Simulation summary

When a Hf atom (bonded to 6 O at 1.94 to 2.44 Å; 2.0 Å from the defect's centre; 3.4 Å into the amorphous HfO2 from the SiO2/HfO2 interface nearest the channel's upper face) at an O vacancy (charge +2; 3.5 Å into the amorphous HfO2 from the SiO2/HfO2 interface nearest the channel's upper face) in a stack of HfO2/SiO2 gate stack on Si(110) is calculated with HSE06 ΔSCF (remark: atoms' shifts narrowly missed their lab check; one small model of the interface; includes a wider rearrangement of the stack; atoms move off their sites; the defect has rebonded away from its first site; a final state kept from drawing electrons into an empty level; the frozen core made Hf's shifts 21% too large in test molecules), the core-level Hf 4f binding-energy shift (relative to the mean line inside the amorphous HfO2 without the defect) is 0.52 eV.

We ran PBEsol ΔSCF on HSE06 geometries on a Hf atom (bonded to 5 O at 1.96 to 2.40 Å; 1.8 Å from the defect's centre; 1.3 Å into the monoclinic HfO2 from the interface) at an O vacancy (charge -2; 2.5 Å into the monoclinic HfO2 from the interface) in a stack of monoclinic HfO2(001)/amorphous SiO2 stack (remark: atoms' shifts narrowly missed their lab check; one small model of the interface; the frozen core made Hf's shifts 21% too large in test molecules) and found that its core-level Hf 4f binding-energy shift (relative to the mean line inside the monoclinic HfO2 without the defect) is -2.24 eV, its initial-state part of the Hf 4f shift (relative to the mean line inside the monoclinic HfO2 without the defect) is -1.61 eV and its final-state (screening) part of the Hf 4f shift (relative to the mean line inside the monoclinic HfO2 without the defect) is -0.63 eV.

When a Hf atom (bonded to 6 O at 1.96 to 2.82 Å and 1 H at 1.98 Å; bonded to the added H; 1.3 Å into the orthorhombic Hf0.5Zr0.5O2 from the interface) at an O vacancy with added H (charge +1; 0.4 Å into the orthorhombic Hf0.5Zr0.5O2 from the interface) in a stack of amorphous SiO2 with an orthorhombic Hf0.5Zr0.5O2(100) overlayer is calculated with HSE06 ΔSCF (remark: atoms' shifts narrowly missed their lab check; one small model of the interface; the alloy is an ordered stand-in; includes a wider rearrangement of the stack; the frozen core made Hf's shifts 21% too large in test molecules), the core-level Hf 4f binding-energy shift (relative to the mean line inside the orthorhombic Hf0.5Zr0.5O2 without the defect) is -0.03 eV.

When the hafnium-hafnium pair (Hf_Si–Hf_Si) in β-Si3N4 (charge -2, atom: Hf with 5 N at 1.99 to 2.75 Å, part of the defect) is calculated with HSE06 ΔSCF on r2SCAN geometries (remark: such values missed their lab check, which had only other elements; the frozen core may make Hf's shifts 10 to 20% too large), the core-level Hf 4f binding-energy shift (relative to Hf on Si's site at charge 0) is -1.94 eV.

We ran r2SCAN ΔSCF on HSE06+D3(BJ) geometries on a Hf atom (bonded to 5 O at 2.00 to 2.08 Å and 1 H at 2.20 Å; bonded to the added H; 3.4 Å into the amorphous HfO2 from the interface) at an O vacancy with added H (charge +1; 1.9 Å into the amorphous HfO2 from the interface) in a stack of monolayer WSe2 capped with amorphous HfO2 (remark: atoms' shifts narrowly missed their lab check; one small model of the interface; the frozen core made Hf's shifts 21% too large in test molecules) and found that its core-level Hf 4f binding-energy shift (relative to the same atom without the defect) is 0.38 eV.

We ran r2SCAN ΔSCF on HSE06 geometries on a Hf atom (bonded to 6 O at 1.95 to 2.42 Å; 2.2 Å from the defect's centre; 5.0 Å into the amorphous HfO2 from the other interface) at an O vacancy (charge +2; 5.5 Å into the amorphous HfO2 from the interface) in a stack of amorphous HfO2 on amorphous In3GaZn2O8 (remark: atoms' shifts narrowly missed their lab check; one small model of the interface; includes a wider rearrangement of the stack; atoms move off their sites; the frozen core made Hf's shifts 21% too large in test molecules) and found that its core-level Hf 4f binding-energy shift (relative to the mean line inside the amorphous HfO2 without the defect) is 0.17 eV.

When a Hf atom (bonded to 6 O at 1.99 to 2.22 Å; 2.4 Å from the defect's centre; 1.7 Å into the amorphous HfO2 from the interface) at an O vacancy (charge +2; 0.1 Å into the amorphous Al2O3 from the interface) in a stack of a-HfO2/a-Al2O3 stack is calculated with HSE06 ΔSCF (remark: atoms' shifts narrowly missed their lab check; one small model of the interface; includes a wider rearrangement of the stack; atoms move off their sites; a lower structure may be missing; the frozen core made Hf's shifts 21% too large in test molecules), the core-level Hf 4f binding-energy shift (relative to the same atom without the defect) is 0.37 eV.